Computed values

With r2SCAN+rVV10, we obtain for Ag3NpCl7 (Cm) an E<sub>form</sub> of -1.31 eV per atom.
Calculations on Na<sub>2</sub>TlMnF<sub>8</sub> (C2/m, monoclinic) with r2SCAN+U shifted to the HSE06 gap yield a long-wavelength limit of the optical refractive index n<sub>∞</sub> of 1.50, a high-frequency dielectric constant ε<sub>∞</sub> of 2.26, a real refractive index (589 nm) of 1.52, a long-wavelength birefringence of 0.121, a birefringence at a wavelength of 589 nm of 0.129 and a reciprocal dispersive power of 46.
Calculations on CsHg<sub>2</sub>VCl<sub>8</sub> (P-1, triclinic) with r2SCAN+rVV10 yield an electron occupation of the 3p subshell per chlorine atom of 5.5 and a Cl 3p-band center vs. VBM (occupied states) of -2.74 eV.
With r2SCAN, we obtain for Y8InAl2 (Immm) an atomic volume of 28.6 Å3/atom.
With r2SCAN, we obtain for Ca<sub>2</sub>CuAl<sub>7</sub> (P-4m2, tetragonal) a nearest-neighbour spacing d(Al–Al) of 2.56 Å, a shortest Cu–Al distance of 2.56 Å and a shortest Ca–Al distance of 3.23 Å.
With r2SCAN, we obtain for KYC<sub>8</sub>O<sub>8</sub> (P4/mcc, tetragonal) an electron occupation of the 3p subshell per potassium atom of 6.0, a K 3p-band center vs. VBM (occupied states) of -12.73 eV, an electron occupation of the 4d subshell per yttrium atom of 1.1, an Y 4d-band center vs. VBM (occupied states) of -5.46 eV, an electron occupation of the 2p subshell per carbon atom of 2.2 and a C 2p-band center vs. VBM (occupied states) of -6.44 eV.
With r2SCAN, we obtain for BaSrP2O7 (Pnma) an electron occupation of the 5p subshell per barium atom of 5.9, a Ba 5p-band center vs. VBM (occupied states) of -9.74 eV, an electron occupation of the 3p subshell per phosphorus atom of 1.1, a P 3p-band center vs. VBM (occupied states) of -4.85 eV, an electron occupation of the 2p subshell per oxygen atom of 5.1 and an O 2p-band center vs. VBM (occupied states) of -2.43 eV.
Calculations on Rb<sub>3</sub>HoY<sub>2</sub>Se<sub>6</sub> (C2/m, monoclinic) with r2SCAN+rVV10 (remark: 4f levels left out) yield a hull distance of 0.0 meV/atom and a theoretical density of 4.95 g/cm³.
With r2SCAN+rVV10, we obtain for P<sub>4</sub>S<sub>3</sub>I<sub>2</sub> (I-42d, tetragonal) a mean Bader effective charge Q<sub>B</sub> of P of 0.51 e, a mean Bader effective charge Q<sub>B</sub> of S of -0.60 e and a mean Bader effective charge Q<sub>B</sub> of I of -0.13 e.
Calculations on PbFe2Cl8 (C2/m) with r2SCAN+U+rVV10 yield a mean Bader effective charge Q<sub>B</sub> of Pb of 1.39 e, a mean Bader effective charge Q<sub>B</sub> of Fe of 1.61 e and a mean Bader effective charge Q<sub>B</sub> of Cl of -0.58 e.
Calculations on CuGaI<sub>2</sub>Br<sub>2</sub> (C2, monoclinic) with r2SCAN+rVV10 yield a conduction-band effective mass at 3° from the normal to the (001) plane of 0.48 mₑ, a m<sub>e</sub>* at 3° from a of 1.0 mₑ and an electron effective mass along [010] of 1.1 mₑ.
Calculations on Ba<sub>2</sub>CuAu<sub>4</sub>Ga<sub>3</sub> (P-4m2, tetragonal) with r2SCAN yield a hyperbolic window width of 0.00 eV and an avg. Im ε<sub>inter</sub> for λ from 800 to 2500 nm of 32.
Calculations on C<sub>13</sub>H<sub>17</sub>NO<sub>2</sub>S (P-1, triclinic) with r2SCAN+rVV10 shifted to the HSE06 gap yield a 589 nm index of refraction with vibration direction approximately normal to (100) of 1.55, a principal refractive index at 589 nm (axis inclined 25° to c) of 1.83 and a n (λ = 589 nm, E at 35° to b) of 2.01.
Calculations on Pr<sub>2</sub>(C<sub>2</sub>O<sub>4</sub>)<sub>3</sub>·6H<sub>2</sub>O (P-1, triclinic) with r2SCAN+rVV10 yield an electron occupation of the 2p subshell per oxygen atom of 4.8 and an O 2p-band center vs. VBM (occupied states) of -3.52 eV.
With r2SCAN, we obtain for MgSn (Pmmn, orthorhombic) an atomic volume of 24.2 Å3/atom.
Calculations on CaIrGe (P2<sub>1</sub>/c, monoclinic) with r2SCAN yield a wavelength at the reflectance minimum of 520 nm and a reflectivity at the dip of 42 %.